First-principles data

r2SCAN+rVV10 predicts that CsAgCdS$_2$ [No. 67] has a heat of formation of -0.86 eV atom⁻¹. r2SCAN+D4 predicts that As$_4$S$_4$·2H$_2$O [No. 1] has a heat of formation of -0.51 eV atom⁻¹. r2SCAN+rVV10 predicts that KZn4P3 [P4/mmm, tetragonal] has a heat of formation of -0.39 eV atom⁻¹. r2SCAN+rVV10 predicts that Na2Ga2SnS6 [Fdd2] has a heat of formation of -0.93 eV atom⁻¹.